Computed values

- monoclinic Sr6Zn5Al intermetallic in P2/m: r2SCAN cell length a 5.483 Å, b lattice parameter 7.872 Å, lattice parameter c 8.675 Å
- CaLa in P4/nmm: r2SCAN cell length a 3.806 Å, lattice parameter c 11.16 Å, D_calc 3.679 g/cm^3, average nearest-neighbor distance 3.736 Å, shortest interatomic distance 3.666 Å
- Mg2PdGa3 in P63/mmc: r2SCAN cell length a 5.234 Å, lattice parameter c 8.484 Å
- tetragonal O3W in P4/ncc, Pd(W), 1/8 substitution: r2SCAN cell length a 5.209 Å, lattice parameter c 7.898 Å, average distance from the impurity site to the 5 nearest atoms 1.915 Å, per-atom volume change ΔV/V0 -1.036 %